{"compound": "B1 Fe4 Gd1", "space_group": "P6/mmm", "method": "r²SCAN", "lattice vibrational free energy at 50 K [meV/atom]": 45, "lattice vibrational free energy at 100 K [meV/atom]": 43, "lattice vibrational free energy at 200 K [meV/atom]": 30, "lattice vibrational free energy at 298 K [meV/atom]": 7, "lattice vibrational free energy at 600 K [meV/atom]": -102, "lattice vibrational free energy at 1000 K [meV/atom]": -305}
{"compound": "sodium hydrogen phosphoramidate (NaPO3NH3)", "space_group": "P6_3", "method": "r²SCAN", "lattice vibrational free energy at 50 K [meV/atom]": 169, "lattice vibrational free energy at 100 K [meV/atom]": 168, "lattice vibrational free energy at 200 K [meV/atom]": 162, "lattice vibrational free energy at 298 K [meV/atom]": 152, "lattice vibrational free energy at 600 K [meV/atom]": 94, "lattice vibrational free energy at 1000 K [meV/atom]": -24}
{"compound": "Co6 O11 Sr1", "space_group": "P6_3/mmc", "method": "r2SCAN+U", "lattice vibrational free energy at 50 K [meV/atom]": 79, "lattice vibrational free energy at 100 K [meV/atom]": 78, "lattice vibrational free energy at 200 K [meV/atom]": 73, "lattice vibrational free energy at 298 K [meV/atom]": 61, "lattice vibrational free energy at 600 K [meV/atom]": -9, "lattice vibrational free energy at 1000 K [meV/atom]": -156}
{"compound": "Ni5 Si1", "space_group": "Cmmm", "method": "r²SCAN", "lattice vibrational free energy at 50 K [meV/atom]": 42, "lattice vibrational free energy at 100 K [meV/atom]": 40, "lattice vibrational free energy at 200 K [meV/atom]": 28, "lattice vibrational free energy at 298 K [meV/atom]": 6, "lattice vibrational free energy at 600 K [meV/atom]": -103, "lattice vibrational free energy at 1000 K [meV/atom]": -306}